DFT results

r2SCAN+rVV10 run on CsLuZnSe3 (Cmcm, #63) finished: mass per unit volume = 5.88 g/cm³, decomposition energy (negative if stable) = -32 meV/atom, cohesive energy of the solid = 4.15 eV per atom
r2SCAN+rVV10 run on Cs2SCl6 (Fm-3m, #225) finished: shear modulus = 9 GPa, E-modulus = 22 GPa
HSE06 run on Li2PdBr4 (C2/m) finished: computed minimum vertical gap between the valence and conduction bands = 2.19 eV
r2SCAN+rVV10 run on GdB (R-3m, #166), (0001)-oriented surface finished: surface energy = 0.91 J/m2
r2SCAN run on Sr2CuO2Se (P4/mmm, #123) finished: highest magnetic moment on any atom = 0.49 μB, net magnetization = 0.00 T, energy by which FM order is favored over the best competing order = -67 meV per magnetic atom
r2SCAN run on orthorhombic LuGaO3, (112)-oriented surface finished: ionization energy = 6.57 eV
r2SCAN+rVV10 run on Ti3GeC2 MAX phase finished: V/N = 12.2 Å³/atom
r2SCAN run on YHfAs2 (R-3m, #166) finished: net magnetization = 0.00 μB per atom
r2SCAN+rVV10 run on CdGa4Sb4S (R3m), (11-23) surface finished: surface energy = 0.76 J/m2
HSE06 run on Sb3AsTe6 (R3m, #160) finished: computed minimum vertical gap between the valence and conduction bands = 0.43 eV, computed Eg (with SOC) = 0.00 eV
PBEsol run on HfCuGe (I4/mmm, #139), (112)-oriented surface finished: work function Φ = 4.56 eV
HSE06 run on Y3Au3Bi4 (I-43d, #220) finished: computed minimum vertical gap between the valence and conduction bands = 0.89 eV, computed Eg (with SOC) = 0.50 eV
HSE06 run on KTaWO6 (R3m, #160) finished: computed band gap = 3.21 eV
r2SCAN+U run on Ba3Fe2O6 (R-3, #148) finished: V/N = 18.4 Å³/atom
r2SCAN+rVV10 run on Nd3SbTe2 (Immm), interstitial Cl (remark: 4f moments left out) finished: single-atom chlorine binding energy in the host = 0.87 eV, relaxation volume of one Cl interstitial = 29.2 Å3, change in total magnetic moment of the cell on adding one Cl atom = 0.00 μB
r2SCAN run on Ti4TaN4 (I4/m) finished: shear modulus = 161 GPa, E-modulus = 402 GPa